Simulation summary

## surface reaction CH3CHCH_ads → CH3CCH_ads + H_ads on single-crystal Ru(0001)
rev-vdW-DF2 results
r(C···H) of the scissile bond in the transition structure: 1.53 Å
imaginary frequency of the transition state (magnitude, rigid slab): 750 cm-1
net adsorbate charge at the transition state from Bader analysis: -0.46 e
zero-point energy correction to the forward activation energy: -0.11 eV

## transfer of one H atom from adsorbed cyclo[CH2CHCHCHCHCH] to the Mo(111) surface to leave adsorbed C6H6
rev-vdW-DF2 results
r(C···H) of the scissile bond in the transition structure: 1.54 Å
imaginary frequency of the transition state (magnitude, rigid slab): 833 cm-1
net adsorbate charge at the transition state from Bader analysis: -1.16 e
zero-point energy correction to the forward activation energy: -0.15 eV

## reaction Rh(Cp)* → Rh(cyclo[CCHCHCHCH])* + H* on Rh(211)
rev-vdW-DF2 results
r(C···H) of the scissile bond in the transition structure: 1.66 Å
imaginary frequency of the transition state (magnitude, rigid slab): 806 cm-1
net adsorbate charge at the transition state from Bader analysis: -0.11 e
zero-point energy correction to the forward activation energy: -0.17 eV

## reaction Ir(EtCp)(cod)* → Ir(cyclo[C(CHCH3)CHCHCHCH])(cod)* + H* on Ir(111) precovered with 5.6 NH per nm², 1.61 nm² cell, cod: 1,5-cyclooctadiene
rev-vdW-DF2 results
remark: the layer has a lower arrangement that the search missed; the layer rearranges into a lower form than its reference; the search may have missed a lower arrangement of the layer
r(C···H) of the scissile bond in the transition structure: 2.17 Å
imaginary frequency of the transition state (magnitude, rigid slab): 72 cm-1
net adsorbate charge at the transition state from Bader analysis: -0.06 e
zero-point energy correction to the forward activation energy: -0.20 eV